Formula & Space group & Case & Theory & Remark & Result \\
\hline
Ca$_{2}$Pt$_{3}$InAl$_{4}$ intermetallic & P-4m2 & neutral point defect In$_{\mathrm{i}}$, 30 atoms/cell & HSE06 hybrid DFT & - & density of states within about 0.4 eV of the Fermi level 0.354 states/eV per atom \\
TaNb$_{9}$C$_{5}$ (tantalum niobium carbide) & P3m1 & point defect Si$_{\mathrm{C}}$ (site 5 of 5), 20% Si doping & optB88-vdW & - & density of states within about 0.4 eV of the Fermi level 0.563 states/eV per atom \\
CoPtO$_{2}$ delafossite & - & point defect Al$_{\mathrm{Pt}}$, 1 out of 7 & AM05+U & doubtful & density of states within about 0.4 eV of the Fermi level 0.217 states/eV per atom \\
MnFe$_{2}$F$_{8}$ (manganese iron fluoride) & I-42m & - & DFT (PBEsol) & not the ground state & density of states within about 0.4 eV of the Fermi level 0.629 states/eV per atom; spin polarisation near the Fermi level -61.17 %; largest spin moment on one atom 4.041 μB \\